r²SCAN predicts that tetragonal CrCoPt2 (#123) (remark: doubtful: the cell isn't fully relaxed) has a net moment of 1.35 μB per atom.
GGA-PBEsol gives a v_Nb^× center (next to 4 Nb and 4 W) in orthorhombic Nb5W (#65) (24-atom cell) a density of states within about 0.4 eV of the Fermi level of 1.159 states/eV per atom.
HSE12s gives Al substituting for Co in CoC4N6 (Pnnm) (1 in 4) (remark: doubtful: the run may have ended in a false, metastable or unconverged electronic or spin state) a calculated widest gap near the Fermi level of 3.864 eV and a calculated gap between filled and empty levels of 0.000 eV.
GGA-PBEsol predicts that tetragonal ScMo2Al4 (#139) has an energy of formation of -0.36 eV per atom.
r²SCAN predicts that a Ge_Si center (6-fold site) in trigonal Hf2Ni12Si7 (#147) (1 in 14) has a lattice constant a of 9.170 Å, a lattice constant c of 3.514 Å, a mean distance from the doped site to its 6 nearest neighbours of 2.323 Å and a change in volume per atom of 0.521 %.
HSE gives a Ni_Si^× center (9-fold site) in monoclinic Hf2ZrNi4Si4 (#12) (33-atom cell) a density of states within about 0.4 eV of the Fermi level of 0.345 states/eV per atom.
GGA-PBEsol gives Ta2V3Sn (P63/mmc) an energy of formation of -0.08 eV per atom.
LDA gives B2 RhIn a density of states within about 0.4 eV of the Fermi level of 0.504 states/eV per atom.
vdW-DF3-opt1 gives a Sb_Ge center in hexagonal Hf4GeC2Bi (#187) (1 in 4) (remark: doubtful: it includes the strain energy of another functional's geometry) a substitution energy of 0.27 eV.
r2SCAN+rVV10 predicts that W substituting for Si (site 2 of 3) in open-framework Si (Si24) (Cmcm) (1 in 36) has a calculated widest gap near the Fermi level of 0.536 eV and a calculated gap between filled and empty levels of 0.536 eV. Measurements on undoped Si (open-framework Si24, Cmcm) find a band gap of 1.3 eV (quasidirect).
r2SCAN+rVV10 predicts that a Te_i^× center in trigonal BaFeTeO6 (#149) (27-atom cell) (remark: doubtful: the run may have ended in a false, metastable or unconverged electronic or spin state) has a calculated widest gap near the Fermi level of 0.360 eV.
PBEsol+DMFT predicts that the (10-10) surface of Y6MnAs2 (P-62m) (13.5 Å film) has a largest lasting moment of a d shell in the paramagnet of 1.845 μB, a largest instantaneous moment of a d shell of 2.805 μB and a mass enhancement of the quasiparticles of 1.393.